Calculated properties

compound	space group	case	functional	remark	result
Ni4PdSc	F-43m, cubic	neutral Pd on the Ni site (Pd_Ni), 24-atom simulation cell	LDA	-	near-Fermi-level density of states (DOS, window half-width ≈ 0.4 eV) 1.255 states/eV per atom
alpha-germanium(II) selenide	Pnma, orthorhombic	S atom occupying a Se lattice site (S_Se), 1 out of 16	HSE06	doubtful: it includes the strain energy of another functional's geometry	substitution energy -0.04 eV